DFT results

r2SCAN meta-GGA run on Ca3Pt3Si in No. 12 finished: Ca 3d PDOS at EF (states/eV/Ca atom) = 0.23, Pt 5d PDOS at EF (states/eV/Pt atom) = 0.19, Si 3p PDOS at EF (states/eV/Si atom) = 0.52
r2SCAN+rVV10 run on Ag2Te2Se in No. 2 finished: C45 = -7.0 GPa, C46 = 0.5 GPa, C56 = -3.2 GPa
r2SCAN meta-GGA run on LiOsF6 in No. 148 finished: electron effective mass mn* (density of states) = 15 m₀, conduction-band effective DOS at room temperature = 1.4e+21 cm⁻³, splitting between the lowest CB and the next like-spin CB = 0.00 eV, mh* = 9.4 m₀, valence-band density-of-states effective mass = 9.4 m₀, hole effective density of states (Nv) at room temperature = 7.3e+20 cm⁻³
r2SCAN meta-GGA run on Ca2Pd2Pt in Immm finished: G-modulus = 30.6 GPa, Young's modulus (Y) = 82.2 GPa, Poisson's ratio (μ) = 0.34, ρ = 7.79 g/cm^3, bulk modulus = 84.3 GPa, universal elastic anisotropy index = 2.0
r2SCAN meta-GGA run on BaCu2Se3 in No. 11 finished: shortest Cu–Se distance = 2.34 Å, shortest Ba–Se distance = 3.31 Å
r2SCAN meta-GGA run on RaSrYNbO6 in C2/c finished: electron occupation of the 4d subshell per yttrium atom = 1.3, occupied Y 4d band center relative to the valence band maximum = -2.23 eV, electron occupation of the 4d subshell per niobium atom = 2.6, occupied Nb 4d band center relative to the valence band maximum = -3.11 eV, electron occupation of the 2p subshell per oxygen atom = 5.1, occupied O 2p band center relative to the valence band maximum = -1.56 eV
r2SCAN+SOC run on In4SnS8 in R3m finished: valence-band spin splitting Δv = 1 meV, magnitude of the conduction-band spin splitting = 0.00 meV, SOC-induced spin-splitting parameter α (conduction band) = 0.07 eV Å
r2SCAN+SOC run on C7H7NO3 in P-1 finished: valence-band spin splitting Δv = 0.00 meV, α (VB spin splitting) = 0.00 eV Å, magnitude of the conduction-band spin splitting = 0.00 meV, SOC-induced spin-splitting parameter α (conduction band) = 0.00 eV Å